With HSE06, we obtain for a neutral Ca vacancy in Ca2MgGa3Al4 (P-4m2) (30-atom cell) a density of states within about 0.4 eV of the Fermi level of 0.215 states/eV per atom.

With HSE06, we obtain for a neutral Mo-on-W antisite (next to 12 Co, 1 Mo and 3 W) in NbW2MoCo8 (P3m1) (36-atom cell) a density of states within about 0.4 eV of the Fermi level of 0.799 states/eV per atom.